At the revPBE level, CoRhAl (P3m1) shows a DOS near EF (about ±0.2 eV) of 0.882 states/eV per atom, a mean carrier speed at the Fermi energy of 2.970 10⁵ m/s, a spin polarization around the Fermi energy of -37.39 % and a highest spin magnetic moment among all atomic sites of 1.018 μB.